Density: theory against experiment

### Nb3Al2N (P4132)
| source | value | notes |
|---|---|---|
| r2SCAN meta-GGA | 6.61 g/cm³ | calculated |
| lab | 6.61 g/cm³ | cubic, X-ray density from lattice parameter |

### hexagonal GeO2
| source | value | notes |
|---|---|---|
| HSE06 hybrid DFT | 4.11 g/cm³ | calculated |
| DFT (PBE) | 4.023 g/cm³ | calculated |
| DFT (PBEsol) | 4.251 g/cm³ | calculated |
| HSEsol | 4.27 g/cm³ | calculated |
| DFT-LDA | 4.48 g/cm³ | calculated |
| r2SCAN meta-GGA | 4.26 g/cm³ | calculated |
| r2SCAN+U+rVV10 | 4.39 g/cm³ | calculated |
| r2SCAN+D4 | 4.35 g/cm³ | calculated |
| lab | 4.28 g/cm³ | hexagonal quartz-like |

### La2TiO5 (Pnma)
| source | value | notes |
|---|---|---|
| HSE06 hybrid DFT | 5.47 g/cm³ | calculated |
| DFT (PBEsol) | 5.547 g/cm³ | calculated |
| r2SCAN+U | 5.43 g/cm³ | calculated |
| HSE06+D3 | 5.62 g/cm³ | calculated |
| DFT (PBE) | 5.367 g/cm³ | calculated |
| r2SCAN meta-GGA | 5.44 g/cm³ | calculated |
| HSEsol | 5.6 g/cm³ | calculated |
| r2SCAN+U+rVV10 | 5.48 g/cm³ | calculated |
| lab | 5500 kg/m³, or 5.5 g/cm³ | - |

### Y2MgS4 (Cmc21)
| source | value | notes |
|---|---|---|
| r2SCAN meta-GGA | 3.62 g/cm³ | calculated |
| HSE06 hybrid DFT | 3.64 g/cm³ | calculated |
| lab | 3.63 g/cm³ | MnY2S4 type, X-ray |

### spinel NiCo2O4 (Fd-3m)
| source | value | notes |
|---|---|---|
| DFT (PBEsol) | 6.313 g/cm³ | calculated |
| r2SCAN meta-GGA | 6.198 g/cm³ | calculated |
| lab | 5.99 g/cm³ | spinel, powder, theoretical (X-ray) density |
| lab | 6.015 g/cm³ | spinel, X-ray density |

### rhombohedral Bi2Se3 (R-3m)
| source | value | notes |
|---|---|---|
| r2SCAN+D3 | 7.48 g/cm³ | calculated |
| DFT (PBE) | 6.77 g/cm³ | calculated |
| r2SCAN meta-GGA | 7.18 g/cm³ | calculated |
| PBE+D3(BJ) | 7.719 g/cm³ | calculated |
| optB86b-vdW | 7.5 g/cm³ | calculated |
| rev-vdW-DF2 | 7.47 g/cm³ | calculated |
| DFT (PBEsol) | 7.69 g/cm³ | calculated |
| vdW-DF3-opt2 | 7.54 g/cm³ | calculated |
| lab | 7.51 g/cm³ | 298 K |

### OsSbTe (P21/c)
| source | value | notes |
|---|---|---|
| r2SCAN+rVV10 | 10.91 g/cm³ | calculated |
| r2SCANh | 10.96 g/cm³ | calculated |
| HSE06 hybrid DFT | 11.06 g/cm³ | calculated |
| DFT (PBE) | 10.64 g/cm³ | calculated |
| r2SCAN meta-GGA | 10.82 g/cm³ | calculated |
| lab | 10.96 g/cm³ | arsenopyrite type, 298 K, X-ray density |

### C40 TaSi2 (P6422)
| source | value | notes |
|---|---|---|
| r2SCAN+rVV10 | 9.16 g/cm³ | calculated |
| DFT (PBEsol) | 9.165 g/cm³ | calculated |
| r2SCAN meta-GGA | 9.11 g/cm³ | calculated |
| DFT (PBE) | 8.948 g/cm³ | calculated |
| lab | 9.2 g/cm³ | - |
| lab | 9.14 g/cm³ | hexagonal, theoretical density |